Crystal, Symmetry, System, Theory, Remark, Result, experiment
TaMo2S5Se, P3m1, -, r2SCAN+D3(BJ), -, mean atomic volume 18.7 Å³ per atom, -
In2GeS, R-3m, at the lattice parameters of In2SiS, PET-MAD-S 1.6 (machine-learned potential), without LO-TO splitting, highest optical phonon frequency at Γ 181 1/cm, -
IrZnGa, P-62m, -, PET-OMat-S (machine-learned potential), -, elastic tensor component C44 50.36 GPa; ν_VRH 0.356; polycrystalline longitudinal elastic wave velocity vl 4.199 km/s; transverse acoustic velocity vT in polycrystalline form 1.983 km/s; Debye temperature from elastic wave velocities 269.3 K, -
KHgBiBr3Cl3, P1, -, MACE-MPA-0 (machine-learned potential), -, bulk modulus 7 GPa, -
Y4Pt3Pd, P4/mmm, -, PBEsol+SOC, -, calculated electronic band gap 0.00 eV, -
Zr4S2TeSe5, P1, -, r2SCAN+D3(BJ), doubtful, average electron effective mass 0.43 m₀, -
Sc3InN4, I4/mmm, -, DFT (r2SCAN), -, calculated Eg^dir 1.098 eV, -
Cd3Ga3Te2SeI3, P31m, -, PET-OMat-S+D3(BJ) (machine-learned potential), -, E_form -0.46 eV/atom, -
SrCaLa2Rh, P4/mmm, -, hybrid DFT (HSE06), without LO-TO splitting, highest optical phonon frequency at Γ 184 1/cm, -
LaAuSO2, P21, "-3.6% biaxial strain in the (001) plane, other dimensions held", DFT (r2SCAN), without LO-TO splitting, highest optical phonon frequency at Γ 585 1/cm, -
NiPt5Cu4Ga2, C2/m, at 12 GPa, MACE-MPA-0 (machine-learned potential), -, mean atomic volume 13.0 Å³ per atom, -
Ti2VBi, P4/mmm, -, hybrid DFT (HSE06), -, calculated electronic band gap 0.00 eV, -
GaAl5P5As, Cm, (001) plane strained biaxially by +2%, DFT (r2SCAN), -, distance from As to its farthest first-shell neighbor 2.460 Å; out-of-plane strain ε⊥ for the (001) orientation -1.038 %, -
cubic BaMoO3, -, (001) plane strained biaxially by +1.2%, PBEsol+DMFT, -, calculated electronic band gap 0.00 eV, -
PtNO2F6, Cmmm, at 4.5 GPa, HSE06+D3(BJ), doubtful, calculated electronic band gap 1.36 eV, -
Sc2AuIn, P4/mmm, -, PET-OMat-S (machine-learned potential), -, mean atomic volume 21.3 Å³ per atom, -
Cu2HgPbTe4, I-42m, -, DFT (r2SCAN), "metallic, and in good metals electrons carry most of the heat; the lattice part leaves out scattering by electrons, so may be too high", "lowest zone-center optical phonon frequency (negative if imaginary) 36.13 1/cm; directionally averaged lattice thermal conductivity κL at 300 K 2.109 W/m-K; κph(300 K) perpendicular to the c axis 2.344 W/m-K; κL,c(300 K) 1.641 W/m-K; directionally averaged lattice thermal conductivity at 300 K without isotope scattering 2.119 W/m-K", -
Pb4CdS3Se2, I4mm, (110) plane strained biaxially by +2.25%, hybrid DFT (HSE06), -, unit-cell parameter a 4.274 Å; c-axis lattice parameter 30.40 Å; crystallographic density Dx 7.151 g cm⁻³; nearest-neighbor distance averaged over all atoms 2.786 Å; minimum first-shell distance around Se 2.783 Å; distance from Se to its farthest first-shell neighbor 3.497 Å, -
CaAl2Te4, P4/nbm, (001) plane strained biaxially by +1%, WC, -, mean atomic volume 30.7 Å³ per atom, -
FrTlInCl3, Cmmm, -, r2SCAN+SOC, -, calculated electronic band gap 2.39 eV, -
W2TiSi2C5, R3m, +3% [0001] uniaxial strain, optB86b-vdW, -, DOS within ~0.2 eV of EF 0.361 states/eV per atom, -
CaRu3SnGe, P-6m2, -, PBEsol+SOC, -, DOS within ~0.2 eV of EF 1.218 states/eV per atom; maximum site-projected spin moment 0.276 Bohr magnetons; largest magnitude of the atomic orbital moment μL 0.030 Bohr magnetons, -
gamma-indium(II) selenide, -, (0001) plane strained biaxially by +2.4%, r2SCANh, -, calculated Eg^dir 0.747 eV, "unstrained InSe (rhombohedral, R3m): smallest direct gap = 1.35 eV"
BeCu2I4, I-42m, -, GFN1-xTB (tight binding), -, Debye temperature from elastic wave velocities 179.1 K, -